Simulation summary

When the reaction RuOF4(g) + 2 H2O(g) → Ru(s) + 3/2 O2(g) + 4 HF(g) is calculated with ωB97M-V with measured sublimation enthalpies (remark: this method missed its lab check), the reaction enthalpy ΔH at T = 298 K is 0.85 eV.
When the reaction MoBr4(g) + 2 CH3OH(g) → Mo(s) + 2 HCHO(g) + 4 HBr(g) is calculated with ωB97M(2) with measured sublimation enthalpies (remark: the same calculation in ωB97M-V missed its lab check), the reaction enthalpy ΔH at T = 298 K is 2.11 eV.
We ran ωB97M-V with measured sublimation enthalpies on the reaction Ir(EtCp)(cod)(g) + 15/2 N2H4(g) → Ir(s) + 15 HCN(g) + 18 H2(g) (cod: 1,5-cyclooctadiene) (remark: this method missed its lab check) and found that its reaction enthalpy ΔH at T = 298 K is 13.65 eV.
When the reaction Rh(EtCp)(CO)2(g) + 37/2 O3(g) → Rh(s) + 7 CO2(g) + 2 CO(g) + 37/2 O2(g) + 9/2 H2O(g) is calculated with CCSD(T) with measured sublimation enthalpies, the reaction enthalpy ΔH at T = 298 K is -67.58 eV.